Computed values

We ran optB88-vdW on Ag2 Zn1 in I4/mmm (biaxially strained by +2.4% in the (100) plane, cell otherwise fixed) and found that its density of electronic states g(E) within roughly 0.2 eV on either side of the Fermi level is 0.291 states/eV per atom, its average electron speed at the Fermi level is 11.58 10⁵ m/s, its elastic strain energy is 10.49 meV atom⁻¹ and its average in-plane stress (σ_xx + σ_yy)/2 (tensile > 0) is 3.681 GPa.